Calculated properties

When a (112)-oriented surface of tetragonal Ga2GeZr [I-4m2, no. 119] is calculated with the study of adsorption in BEEF-vdW (on RPBE's structures), the BEEF-vdW error estimate for E_ads(H) is 0.06 eV, the BEEF-vdW ensemble standard deviation of the OH adsorption energy is 0.17 eV and the BEEF-vdW ensemble spread of the difference between the H* and OH* binding energies is 0.15 eV.